| compound | symmetry | system | theory | density of states within about 0.4 eV of the Fermi level [states/eV per atom] |
|---|---|---|---|---|
| Hf3SSe3Te2 | P3m1 | neutral Te vacancy (site 1 of 2), 36-atom cell | rev-vdW-DF2 | 0.296 |